DFT results

K(110)/rock salt-type TaC(001) was studied in r²SCAN+rVV10, where its work of separation equals 0.65 J/m2, its work of adhesion (capped at twice the metal surface energy) equals 0.26 J/m2, its contact angle equals 0 ° and its equilibrium interface separation deq equals 2.95 Å.